DFT results

CrB-type NbB (space group Cmcm); TASK (remark: not checked against measurements); areal ballistic conductance for transport normal to the (111) plane: 0.505 ×10¹⁵ S/m²; orientation-averaged ballistic conductance per unit area: 0.523 ×10¹⁵ S/m²
dissociation of adsorbed SiHN(CH₃)₂ into adsorbed SiN(CH₃)₂ and H on Mo(111); r²SCAN+rVV10//rev-vdW-DF2 (remark: the same calculation in rev-vdW-DF2 missed its lab check); activation energy from the adsorbed reactant: 0.16 eV
hydroxylated α-cristobalite SiO₂(101) (single silanols, 4.9 OH/nm²), C atom (in C4H11HfO3; bonded to 2 H, O and C; one of 2 alike) of the adsorbed product of the step O-Hf(OEt)3* + H2O → O-Hf(OH)(OEt)2* + EtOH (earlier: Hf(OEt)4 monomer binds at O-H and loses OEt as EtOH), θ = 0.61 nm⁻²; HSE06 ΔSCF on r²SCAN+rVV10 geometries (remark: its lab check passed, but had no case like this; the product may have lower forms); C 1s XPS peak position on a binding-energy scale zeroed at the adsorbate-free surface's vacuum level and calibrated with one measured line: 291.81 eV
the gas-phase reaction PtMe2(cod) → PtMe(cod) + Me, cod: 1,5-cyclooctadiene; r²SCAN-D4//PBE0-D3(BJ) (remark: not checked against measurements); BDE at 298 K: 280.4 kJ/mol
neutral Sr atom interacting with a neutral Te atom in vacuum, lowest-lying state found, measured from the free-atom dissociation limit; scalar-relativistic MP2 (remark: not checked against measurements); V(r = 0.9 Å): 381.1 eV; V(r = 1 Å): 251.1 eV; V(r = 1.1 Å): 171.1 eV; V(r = 1.2 Å): 118.7 eV; V(r = 1.3 Å): 82.64 eV; V(r = 1.4 Å): 57.40 eV
α-Ga₂O₃, manganese dopant on a gallium site, at the chemical-potential limit giving the lowest formation energy, Δμ(Mn) = -2.46 eV, Δμ(Ga) = -2.29 eV (elemental references); r²SCAN with HSE06 band edges (remark: not converged with the cell's size; not checked against measurements); formation energy in the +2 charge state with the Fermi level at the valence band maximum: -3.05 eV
SiHI_ad → SiI_ad + H_ad on PtSi (011) (Si-terminated, axes b < a < c); harmonic transition-state theory on r²SCAN+rVV10//rev-vdW-DF2 (remark: the same calculation in rev-vdW-DF2 missed its lab check on barriers); lg(k_fwd/s⁻¹) at 200 °C: 9.2; lg(k_fwd/s⁻¹) at 300 °C: 9.9; lg(k_fwd/s⁻¹) at 400 °C: 10.4; log10 of the reverse rate constant in s⁻¹ at 300 °C, per site at unit coverages: 4.7
beta-Si₃N₄, interstitial gold, charge 0, spin 1/2, about C3h symmetry, nucleus: Si with 4 N at 1.73 to 1.77 Å, 2.7 Å from the atom with the most spin, mean of 3 alike; HSE (remark: the isotropic part lacks core polarization); isotropic hyperfine constant a(²⁹Si): 3.40 MHz; b(²⁹Si) (A∥ = a + 2b): -0.64 MHz